1. In4BiSb2Se (I-42m): PET-OMAD-S (machine-learned potential) lowest zone-centre optic mode frequency (negative when imaginary) 37.62 cm^-1
2. tetragonal HfNbRuZn (I4/mmm, #139): PET-MAD-S 1.6 (machine-learned potential) (remark: doubtful: it relaxed to a cell whose proportions differ from the given one's by over 8%) lowest zone-centre optic mode frequency (negative when imaginary) 95.79 cm^-1
3. orthorhombic Cd$_{2}$HgMgSe$_{4}$ (Amm2, #38): DFT-PBEsol lowest zone-centre optic mode frequency (negative when imaginary) 23.30 cm^-1
4. orthorhombic C$_{2}$SiVW$_{2}$ (Amm2, #38): DFT-PBEsol lowest zone-centre optic mode frequency (negative when imaginary) 102.5 cm^-1